| compound | case | method | remark | Bader charge of the Sb atom (in the sixth atomic layer) [e] |
|---|---|---|---|---|
| H-covered AlN(0001)-2×2 with N adatoms | neutral Sb atom on N's site, A_cell = 1.00 nm² | r²SCAN+rVV10 | charges from the smooth valence density | -2.10 |